Calculated properties

GFN1-xTB (tight binding) predicts that tetragonal ordered Ga0.2Al0.8P in No. 119 has an incompressibility of 68 GPa. PET-OMAD-S (machine-learned potential) gives Ru2CuAl in P4/mmm an incompressibility of 216 GPa. GGA-PBEsol gives Mg3BN3 in P63/m an incompressibility of 137 GPa. Experimentally, MgSiO3 (pyroxene) has a bulk modulus of 107 GPa. GGA-PBEsol predicts that rhombohedral magnesium metasilicate in No. 155 has an incompressibility of 216 GPa. GGA-PBEsol predicts that rhombohedral AsIn7P3Sb3 in No. 160 has an incompressibility of 52 GPa. PET-OMAD-S (machine-learned potential) predicts that Mo3TiC2Sn2 in P3m1 has an incompressibility of 161 GPa. GGA-PBEsol predicts that tetragonal Cu2Ni5Pd in No. 139 has an incompressibility of 207 GPa. SevenNet-l3i5 (machine-learned potential) gives orthorhombic C4HfMo2Ta in No. 65 an incompressibility of 285 GPa. PET-OMAD-S (machine-learned potential) predicts that cubic GaNSc3 in No. 221 has an incompressibility of 114 GPa. GGA-PBEsol predicts that trigonal F6HfInNa in No. 149 has an incompressibility of 22 GPa. r²SCAN gives Ca2Hg2SiGe in P-6m2 an incompressibility of 53 GPa. PET-OMat-S (machine-learned potential) predicts that orthorhombic CrRu5 in No. 65 has an incompressibility of 269 GPa. PET-OMAD-S (machine-learned potential) predicts that tetragonal AsBaBe2P in No. 107 has an incompressibility of 62 GPa. EAM (force field) predicts that tetragonal NiTa2W in No. 123 has an incompressibility of 179 GPa. PET-MAD-S 1.6 (machine-learned potential) gives BaCaF4 in Cmcm an incompressibility of 46 GPa. PET-OMAD-S (machine-learned potential) gives rhombohedral Ge11Sn3 in No. 160 an incompressibility of 56 GPa. SevenNet-0 (machine-learned potential) gives AgSn4 in Ccce an incompressibility of 44 GPa. GGA-PBEsol predicts that tetragonal Au2RhSc in No. 123 has an incompressibility of 176 GPa. GGA-PBEsol gives tetragonal Ga2Mn4TaV in No. 139 (remark: doubtful) an incompressibility of 204 GPa. SevenNet-0 (machine-learned potential) gives cubic F6RbTc in No. 225 an incompressibility of 12 GPa. GGA-PBEsol predicts that tetragonal Al5Ir2Rh3 in No. 123 has an incompressibility of 226 GPa. SevenNet-0+D3(BJ) (machine-learned potential) predicts that K2ScSbS4 in P2/m has an incompressibility of 42 GPa. GGA-PBEsol predicts that monoclinic Co2FeNi5 in No. 10 has an incompressibility of 230 GPa. GGA-PBEsol gives LaNi2Ga in R-3m an incompressibility of 93 GPa. GGA-PBEsol predicts that AlIn2GaS2Se4 in P1 has an incompressibility of 27 GPa. GGA-PBEsol predicts that orthorhombic Al3InLa3Mg2Y3 in No. 44 has an incompressibility of 54 GPa. PET-MAD-S 1.6 (machine-learned potential) predicts that RuAu3 in Cmmm has an incompressibility of 171 GPa. HSE06 gives cubic Mg2SrY in No. 225 an incompressibility of 31 GPa. LDA predicts that Rb3AuI2 in Immm has an incompressibility of 15 GPa. GGA-PBEsol gives Nb2PdC in R-3m an incompressibility of 218 GPa. PET-MAD-S 1.6+D3(BJ) (machine-learned potential) predicts that KMg4Sb3 in R-3m has an incompressibility of 32 GPa. GGA-PBEsol predicts that monoclinic CoPdZn10 in No. 12 has an incompressibility of 122 GPa.